DFT results

Calculations on Si<sub>3</sub>Ge (P-4m2) with a substitutional B concentration of 3.8×10²⁰/cm³ (1.04% of Si lattice sites) (ordered-alloy host, neutral dopant superlattice, 4 Si nearest neighbors, lattice fixed at the undoped r2SCAN value, -42m site, without SOC) with LAK on r²SCAN geometries (remark: the same calculation in HSE06 missed its lab check; another form is close in energy, and other methods may prefer it) yield a calculated energy gap change due to doping, between the band edges of host character of -0.030 eV.
Calculations on 2H-MoSe<sub>2</sub> (P63/mmc) with 6.25% of the Se atoms replaced by F (2.0×10²¹ cm⁻³) (bulk layered crystal, periodic neutral dopants, undoped r2SCAN+rVV10 lattice, site symmetry m, no SOC) with LAK on r²SCAN+rVV10 geometries (remark: not checked against measurements; another form is close in energy, and other methods may prefer it; other states lie between the host-like edges) yield a calculated energy gap change due to doping, between the band edges of host character of 0.045 eV.